Computed values

orthorhombic CrVO4 (space group Cmcm) by Boltzmann equation in the hybrid HSE06 (remark: without scattering by spins) => ratio of the best direction's lattice thermal conductivity to the worst's at 300 K by the Boltzmann equation in HSE06 1.12, lattice thermal conductivity in its worst direction at 300 K by the Boltzmann equation in HSE06 26.71 W/(m K), mean lattice thermal conductivity at 300 K by the Boltzmann equation in HSE06 28.34 W/(m K), mean lattice thermal conductivity in HSE06 at 300 K in grains of 50 nm 12.0 W/(m K)
Cr2O(PO4) (space group C2/c) by Boltzmann equation in the hybrid HSE06 (remark: without scattering by spins) => ratio of the best direction's lattice thermal conductivity to the worst's at 300 K by the Boltzmann equation in HSE06 1.70, lattice thermal conductivity in its worst direction at 300 K by the Boltzmann equation in HSE06 6.93 W/(m K), mean lattice thermal conductivity in HSE06 at 300 K 8.57 W/(m K)
Hf4CuN2 (space group Cmcm) by Boltzmann equation in the hybrid HSE06 (remark: without scattering by electrons; metallic, and in good metals electrons carry most of the heat; the lattice part leaves out scattering by electrons, so may be too high) => ratio of the best direction's lattice thermal conductivity to the worst's at 300 K by the Boltzmann equation in HSE06 1.71, lattice thermal conductivity in its worst direction at 300 K by the Boltzmann equation in HSE06 12.32 W/(m K), mean lattice thermal conductivity at 300 K by the Boltzmann equation in HSE06 15.74 W/(m K), mean lattice thermal conductivity in HSE06 at 300 K in grains of 20 nm 4.78 W/(m K)
GeV3O9 (space group Cc) by Boltzmann equation in the hybrid HSE06 (remark: without scattering by spins) => ratio of the best direction's lattice thermal conductivity to the worst's at 300 K by the Boltzmann equation in HSE06 1.30, lattice thermal conductivity in its worst direction at 300 K by the Boltzmann equation in HSE06 1.84 W/(m K), mean lattice thermal conductivity in HSE06 at 300 K 2.1 W/(m K)
VOF2 (space group Cc) by Boltzmann equation in the hybrid HSE06 (remark: without scattering by spins) => ratio of the best direction's lattice thermal conductivity to the worst's at 300 K by the Boltzmann equation in HSE06 1.14, lattice thermal conductivity in its worst direction at 300 K by the Boltzmann equation in HSE06 6.44 W/(m K), mean lattice thermal conductivity in HSE06 at 300 K 7 W/(m K)
CaV4O10 (space group Pmm2) by Boltzmann equation in the hybrid HSE06 (remark: without scattering by spins) => ratio of the best direction's lattice thermal conductivity to the worst's at 300 K by the Boltzmann equation in HSE06 4.38, lattice thermal conductivity in its worst direction at 300 K by the Boltzmann equation in HSE06 1.47 W/(m K), mean lattice thermal conductivity at 300 K by the Boltzmann equation in HSE06 3.91 W/(m K), mean lattice thermal conductivity in HSE06 at 300 K in grains of 50 nm 2.7 W/(m K)
TaVO4 (space group I41md) by Boltzmann equation in the hybrid HSE06 (remark: without scattering by spins) => ratio of the best direction's lattice thermal conductivity to the worst's at 300 K by the Boltzmann equation in HSE06 1.05, lattice thermal conductivity in its worst direction at 300 K by the Boltzmann equation in HSE06 12.22 W/(m K), mean lattice thermal conductivity in HSE06 at 300 K 12.7 W/(m K)
Sr2Mn2O5 (space group Pbam) by Boltzmann equation in the hybrid HSE06 (remark: without scattering by spins) => ratio of the best direction's lattice thermal conductivity to the worst's at 300 K by the Boltzmann equation in HSE06 1.56, lattice thermal conductivity in its worst direction at 300 K by the Boltzmann equation in HSE06 4.01 W/(m K), mean lattice thermal conductivity at 300 K by the Boltzmann equation in HSE06 4.86 W/(m K), mean lattice thermal conductivity in HSE06 at 300 K in grains of 50 nm 3.4 W/(m K)